When rhombohedral LaYScAlO6 (R3, rhombohedral) (biaxial ε∥ = +0.8%, (10-10) plane) is calculated with r²SCAN, the atomic volume is 11.9 Å³ per atom.

We ran PW91 on Au (Im-3m) and found that its mean Fermi velocity ⟨vF⟩ is 13.68 10⁵ m/s, its elastic constant C11 is 129.3 GPa, its elastic constant C12 is 139.1 GPa and its elastic constant C44 is 52.76 GPa.

We ran PET-MAD-S 1.6 (machine-learned potential) on tetragonal V2CP (P4/mmm, tetragonal) and found that its formation energy from the elements is -0.24 eV/atom.

When tetragonal Pb2TiMoO6 (I4/m, tetragonal) is calculated with vdW-DF2, the calculated bandgap energy is 0.00 eV.

We ran DFT-LDA on monoclinic Sn2GeSi3N8 (Pm, monoclinic) ([001] axis strained uniaxially by -2.4%) and found that its calculated Eg (direct) is 1.835 eV.

We ran GGA-PBE on orthorhombic Ga2AlSb3 (Imm2, orthorhombic) (biaxial ε∥ = +1.2%, (001) plane) (remark: doubtful: the gap is so narrow that the bands may be crossed or inverted) and found that its calculated Eg (direct) is 0.038 eV.

When WMoRu6 (P-6m2) (-3% biaxial strain in the (11-20) plane) is calculated with GGA-PBE, the atomic volume is 13.8 Å³ per atom.

When orthorhombic CoCu2Al3 (Fmm2, orthorhombic) (P = 10 GPa) is calculated with GGA-PBEsol, the volumetric strain is -7.391 %.

We ran PET-OMat-S (machine-learned potential) on collapsed tetragonal Ca122 (biaxial ε∥ = -0.8%, (110) plane) and found that its lowest zone-center optical phonon frequency (negative if imaginary) is 150.3 1/cm.

When rhombohedral ordered Hf0.5Ti0.5O (R-3m, rhombohedral) (P = 5 GPa) is calculated with GGA-PBEsol, the volumetric strain is -2.063 %.

We ran MACE-MPA-0 (machine-learned potential) on Ca3O2Se (I4/mmm) (remark: without LO-TO splitting) and found that its highest-frequency Γ mode without LO–TO splitting is 392 1/cm.

We ran GGA-PBE on a 2D slab of GeBi2STe3 (uniaxially strained in-plane by +4.5%, normal to a shortest lattice vector) and found that its E(ε) − E(0) is 10.10 meV per atom and its uniaxial stress as force per unit width (positive for tension) is 3.075 N/m.